{"formula": "Ge9Si", "sg": "Cm", "case": "neutral native Si interstitial, 30-atom cell, Si-rich growth conditions", "xc": "PBE+D3", "remark": "doubtful: it includes the strain energy of another functional's geometry", "formation energy [eV]": 3.72}
{"formula": "CuAgMg2Sb2", "sg": "R3m", "case": "neutral Li in an interstitial position, 24-atom supercell, elemental reference states", "xc": "PET-OMat-S (machine-learned potential)", "formation energy [eV]": -0.07}
{"formula": "YSi2TaO8", "sg": "I-4m2", "case": "neutral H in an interstitial position, 36-atom supercell, elemental reference states", "xc": "PET-OMat-S (machine-learned potential)", "formation energy [eV]": 0.57}
{"formula": "anti-CdI2-type tantalum hemicarbide", "case": "neutral vacancy on the Ta sublattice, 27-atom cell, C-rich growth conditions", "xc": "r2SCAN meta-GGA", "remark": "doubtful", "formation energy [eV]": 4.16}
{"formula": "InAl4P3As2", "sg": "Cm", "case": "neutral Al-on-As antisite (site 1 of 2), 30-atom cell, from the pure elements", "xc": "SCAN", "remark": "doubtful: it includes the strain energy of another functional's geometry", "formation energy [eV]": 4.05}
{"formula": "AlGaP2", "sg": "P-4m2", "case": "neutral vacancy on the Ga sublattice, 32-atom supercell, elemental reference states", "xc": "DFT (PBE)", "remark": "doubtful: it includes the strain energy of another functional's geometry", "formation energy [eV]": 4.47}
{"formula": "SiGe2N4", "sg": "P2_1/m", "case": "neutral vacancy on the Si sublattice, 28-atom supercell, elemental reference states", "xc": "PBE+D3(BJ)", "remark": "doubtful: it includes the strain energy of another functional's geometry", "formation energy [eV]": 11.48}
{"formula": "ZrHfN2", "sg": "P-6m2", "case": "neutral vacancy on the Zr sublattice, 36-atom supercell, elemental reference states", "xc": "DFT (PBEsol)", "formation energy [eV]": 4.31}
{"formula": "C4Si", "sg": "R-3m", "case": "neutral vacancy on the C sublattice (site 4 of 4), 70-atom cell, C-rich growth conditions", "xc": "PBE+D3(BJ)", "remark": "doubtful: it includes the strain energy of another functional's geometry", "formation energy [eV]": 4.23}
{"formula": "Sn2Si5Ge7", "sg": "Imm2", "case": "neutral H in an interstitial position, 28-atom supercell, elemental reference states", "xc": "r2SCAN meta-GGA", "formation energy [eV]": 1.45}
{"formula": "spinel zinc indate", "sg": "Fd-3m", "case": "neutral vacancy on the Zn sublattice, 28-atom supercell, elemental reference states", "xc": "DFT (PBE)", "formation energy [eV]": 6.14}
{"formula": "Ga5AlP6", "sg": "Pm", "case": "neutral Ga vacancy (site 5 of 5), 24-atom cell, from the pure elements", "xc": "DFT (PBE)", "remark": "doubtful: it includes the strain energy of another functional's geometry", "formation energy [eV]": 3.82}
{"formula": "Pb3Ge2Si", "sg": "P3m1", "case": "neutral vacancy on the Pb sublattice (next to 4 Ge), 24-atom supercell, elemental reference states", "xc": "PET-OMAD-S (machine-learned potential)", "formation energy [eV]": 0.73}
{"formula": "monoclinic zirconium dioxide", "sg": "P2_1/c", "case": "neutral native Zr interstitial, 24-atom cell, O-rich growth conditions", "xc": "DFT (PBEsol)", "remark": "doubtful: it includes the strain energy of another functional's geometry", "formation energy [eV]": 13.87}
{"formula": "WC-type niobium nitride", "sg": "P-6m2", "case": "neutral O in an interstitial position, 36-atom cell, Nb-rich growth conditions", "xc": "LAK", "remark": "doubtful: it includes the strain energy of another functional's geometry", "formation energy [eV]": 1.37}
{"formula": "cubic sodium selenoantimonate", "case": "neutral vacancy on the Se sublattice, 32-atom supercell, elemental reference states", "xc": "DFT (PBEsol)", "formation energy [eV]": 0.43}
{"formula": "Ga8Se5S3", "sg": "P3m1", "case": "neutral vacancy on the Se sublattice (site 5 of 5), 48-atom supercell, elemental reference states", "xc": "MACE-MPA-0+D3(BJ) (machine-learned potential)", "formation energy [eV]": 2.52}
{"formula": "Ruddlesden–Popper Zr2Ba3O7", "case": "neutral vacancy on the O sublattice (site 2 of 3), 24-atom supercell, elemental reference states", "xc": "DFT (PBE)", "remark": "doubtful: it includes the strain energy of another functional's geometry", "formation energy [eV]": 6.29}
{"formula": "Al4Ga", "sg": "P-1", "case": "neutral vacancy on the Ga sublattice, 35-atom cell, Al-rich growth conditions", "xc": "DFT (PBEsol)", "formation energy [eV]": 0.64}
{"formula": "ZrSiC2", "sg": "P3m1", "case": "neutral C vacancy (next to 1 Si and 3 Zr), 32-atom cell, from the pure elements", "xc": "DFT (PBE)", "formation energy [eV]": 1.13}
{"formula": "Nb2C (diniobium carbide)", "sg": "P-3m1", "case": "neutral vacancy on the C sublattice, -1% biaxial (0001) strain, 27-atom supercell, Nb-rich conditions", "xc": "DFT (PBEsol)", "formation energy [eV]": 1.26}
{"formula": "MoSeTe", "case": "neutral Mo-on-Se antisite in a sheet, 36-atom supercell, elemental reference states", "xc": "DFT (PBEsol)", "formation energy [eV]": 5.46}
{"formula": "Ti3TlC", "sg": "Pm-3m", "case": "neutral Tl vacancy, 35-atom cell, from the pure elements", "xc": "DFT (PBE)", "remark": "doubtful: it includes the strain energy of another functional's geometry", "formation energy [eV]": 3.00}
{"formula": "Mo4SSe7", "sg": "P3m1", "case": "neutral native Mo interstitial, 36-atom supercell, elemental reference states", "xc": "PET-OMat-S (machine-learned potential)", "remark": "doubtful: it includes the strain energy of another functional's geometry", "formation energy [eV]": 4.18}
{"formula": "GeC2Si5", "sg": "Amm2", "case": "neutral vacancy on the Ge sublattice, 32-atom supercell, elemental reference states", "xc": "DFT (PBEsol)", "formation energy [eV]": -0.42}
{"formula": "SnSi3Ge4", "sg": "Amm2", "case": "neutral H in an interstitial position, 32-atom supercell, elemental reference states", "xc": "BLYP", "remark": "doubtful: it includes the strain energy of another functional's geometry", "formation energy [eV]": 1.32}
{"formula": "Ge5Si", "sg": "Cm", "case": "neutral H in an interstitial position, 30-atom cell, Ge-rich growth conditions", "xc": "PET-OMat-S (machine-learned potential)", "formation energy [eV]": 1.05}
{"formula": "MgGaAlO4", "sg": "Imma", "case": "neutral Ga vacancy, 28-atom cell, from the pure elements", "xc": "DFT (PBE)", "formation energy [eV]": 8.69}
{"formula": "LiNaClBr", "sg": "R3m", "case": "neutral vacancy on the Br sublattice, 28-atom supercell, elemental reference states", "xc": "DFT (PBE)", "formation energy [eV]": 4.03}
{"formula": "Ti2Ni", "sg": "Fm-3m", "case": "neutral vacancy on the Ni sublattice, 24-atom cell, Ni-rich growth conditions", "xc": "DFT (PBEsol)", "formation energy [eV]": 1.88}
{"formula": "ZrHf3O8", "sg": "P-42m", "case": "neutral vacancy on the O sublattice (next to 1 Hf and 1 Zr), 48-atom supercell, elemental reference states", "xc": "r2SCAN+rVV10", "formation energy [eV]": 6.44}
{"formula": "NiPt3Si4", "sg": "I4mm", "case": "neutral Pt vacancy (10-fold site), 32-atom cell, from the pure elements", "xc": "r2SCAN meta-GGA", "remark": "doubtful: it includes the strain energy of another functional's geometry", "formation energy [eV]": 2.85}